r2SCAN predicts that ScTiSb (space group I4/mmm) has a nearest neighbours (Ti–Ti) of 2.89 Å, a nearest neighbours (Ti–Sb) of 2.90 Å and a nearest neighbours (Sc–Sb) of 2.94 Å.
r2SCAN+rVV10 gives SrCaAuSb (space group F4̄3m) a nearest neighbours (Ca–Au) of 3.31 Å, a nearest neighbours (Sr–Au) of 3.31 Å and a nearest neighbours (Sr–Sb) of 3.31 Å.
r2SCAN gives Au₄Sb (space group Imma) a nearest neighbours (Au–Au) of 2.80 Å and a nearest neighbours (Au–Sb) of 2.94 Å.
r2SCAN+rVV10 predicts that C₁₃H₁₀Br₂N₂ (space group C2/c) has a nearest neighbours (C–H) of 1.08 Å, a nearest neighbours (C–N) of 1.16 Å, a nearest neighbours (C–C) of 1.35 Å and a nearest neighbours (C–Br) of 1.99 Å.
r2SCAN+U gives Pb₂Cu(PO₄)₂ (space group C2/m) a nearest neighbours (P–O) of 1.53 Å, a nearest neighbours (Cu–O) of 1.93 Å and a nearest neighbours (Pb–O) of 2.47 Å.
r2SCAN+U+rVV10 gives MnC₆O₆N₂H₆S₂F₆ (space group P1̄) a nearest neighbours (C–H) of 1.09 Å, a nearest neighbours (C–N) of 1.15 Å, a nearest neighbours (C–F) of 1.33 Å, a nearest neighbours (O–S) of 1.44 Å and a nearest neighbours (Mn–O) of 2.17 Å.
r2SCAN predicts that Zr4InC2P (space group P-6m2) has a nearest neighbours (Zr–C) of 2.31 Å, a nearest neighbours (Zr–P) of 2.66 Å and a nearest neighbours (Zr–In) of 3.17 Å.
r2SCAN gives SrZnIn₃ (space group I4mm) a nearest neighbours (Zn–In) of 2.62 Å and a nearest neighbours (Sr–Zn) of 3.52 Å.
r2SCAN gives Rb3Gd(BO3)2 (space group P-3m1) a nearest neighbours (B–O) of 1.39 Å, a nearest neighbours (Gd–O) of 2.32 Å and a nearest neighbours (Rb–O) of 2.87 Å.
r2SCAN gives Sr₂NiIn₂ (space group C2/m) a nearest neighbours (Ni–In) of 2.61 Å and a nearest neighbours (Sr–Ni) of 3.30 Å.
r2SCAN+rVV10 predicts that C₂₆H₁₉N₃O₆ (space group C2) has a nearest neighbours (H–O) of 1.05 Å, a nearest neighbours (C–H) of 1.08 Å, a nearest neighbours (C–O) of 1.21 Å, a nearest neighbours (C–N) of 1.34 Å and a nearest neighbours (C–C) of 1.38 Å.
r2SCAN predicts that Y₃O₂N (space group Pnma) has a nearest neighbours (Y–N) of 2.36 Å and a nearest neighbours (Y–O) of 2.40 Å.
r2SCAN predicts that La₂YAg (space group I4/mmm) has a nearest neighbours (Y–Ag) of 3.10 Å, a nearest neighbours (La–Ag) of 3.32 Å and a nearest neighbours (La–La) of 3.56 Å.
r2SCAN+rVV10 gives Cs₃P₇ (space group P4₁) a nearest neighbours (P–P) of 2.13 Å and a nearest neighbours (Cs–P) of 3.54 Å.
r2SCAN gives LiSrCuF6 (space group P312) a nearest neighbours (Cu–F) of 1.89 Å, a nearest neighbours (Li–F) of 2.00 Å and a nearest neighbours (Sr–F) of 2.43 Å.
r2SCAN predicts that Hf₂RuSi₂ (space group Immm) has a nearest neighbours (Ru–Si) of 2.38 Å and a nearest neighbours (Hf–Si) of 2.78 Å.
r2SCAN predicts that Sc₁₁Pd₄In₉ (space group Cmmm) has a nearest neighbours (Sc–Pd) of 2.71 Å, a nearest neighbours (Pd–In) of 2.93 Å and a nearest neighbours (Sc–In) of 3.03 Å.
r2SCAN+rVV10 predicts that C₁₁H₈Cl₂N₂OS (space group P1̄) has a nearest neighbours (H–N) of 1.04 Å, a nearest neighbours (C–H) of 1.08 Å, a nearest neighbours (C–O) of 1.22 Å, a nearest neighbours (C–N) of 1.32 Å, a nearest neighbours (C–C) of 1.36 Å and a nearest neighbours (C–S) of 1.72 Å.
r2SCAN gives Ta₂CoRhGe₂ (space group Pm) a nearest neighbours (Ta–Co) of 2.42 Å, a nearest neighbours (Co–Ge) of 2.43 Å and a nearest neighbours (Ta–Rh) of 2.52 Å.
r2SCAN predicts that Hf₆PtSb₂ (space group P6̄2m) has a nearest neighbours (Hf–Pt) of 2.67 Å and a nearest neighbours (Hf–Sb) of 2.96 Å.
r2SCAN gives Mg₂Pd₃Sb₂ (space group R3m) a nearest neighbours (Mg–Pd) of 2.69 Å and a nearest neighbours (Pd–Sb) of 2.72 Å.
r2SCAN+rVV10 predicts that C₂H₈CoMoN₂O₄ (space group P2₁/c) has a nearest neighbours (N–H) of 1.01 Å, a nearest neighbours (H–C) of 1.09 Å, a nearest neighbours (Mo–O) of 1.74 Å and a nearest neighbours (Co–O) of 2.03 Å.
r2SCAN+U gives Ag2FeInO4 (space group P-3m1) a nearest neighbours (Fe–O) of 2.07 Å, a nearest neighbours (Ag–O) of 2.08 Å and a nearest neighbours (In–O) of 2.15 Å.
r2SCAN predicts that SrAgSi (space group I4̄m2) has a nearest neighbours (Si–Si) of 2.33 Å, a nearest neighbours (Ag–Si) of 2.55 Å and a nearest neighbours (Sr–Ag) of 3.28 Å.